DFT (r2SCAN) run on near-interfacial oxygen vacancy in the Al2O3/Si(001) system, 2.8 Å into the amorphous Al2O3 from interface 1, the upper (001) face of Si against Al2O3, total charge 0, reaction: the O vacancy + H2 → 2 H on its cations (remark: one path at one site in one model; only H's modes are counted; not checked against measurements) finished: ZPE correction to the forward barrier (H) = -0.034 eV, change in forward barrier height due to zero-point energy, deuterated = -0.024 eV, ΔZPE‡_rev (H) = -0.069 eV, zero-point shift of the backward barrier, ²H = -0.049 eV, zero-point energy of the products minus that of the reactants, with hydrogen = 0.034 eV, difference in zero-point energy between products and reactants, with deuterium = 0.024 eV
DFT (r2SCAN) run on Si, Ge_{Si}-Cl_{i}, μ_tot(q = +1) = 0 μB, μ_tot(q = 0) = 1 μB (remark: the pair isn't bound at some charges; depends on the cell's size; such values missed their lab check) finished: reorganisation energy λ for q = +1, starting at the q = 0 equilibrium geometry = 0.02 eV, Huang–Rhys S of the final charge state +1 after a vertical transition at the geometry of charge state 0 = 0.81, effective vibrational energy ħΩ of the charge +1 state along the +1/0 configuration coordinate = 28 meV, reorganisation energy λ for q = 0, starting at the q = +1 equilibrium geometry = 0.02 eV, Huang–Rhys S of the final charge state 0 after a vertical transition at the geometry of charge state +1 = 0.72, effective vibrational energy ħΩ of the charge 0 state along the +1/0 configuration coordinate = 23 meV